First-principles data

* B1 magnesium oxide, pair made of gallium incorporated on the magnesium sublattice and scandium incorporated on the magnesium sublattice, lowest-energy structure taken separately for each charge: HSE (remark: the supercell may bias an open shell's anisotropy; a charge isn't stable at this strain; not checked against measurements) ΔEf at +2% biaxial strain in the (001) plane, lowest-energy defect orientation, q = -1, EF = E_VBM -593 meV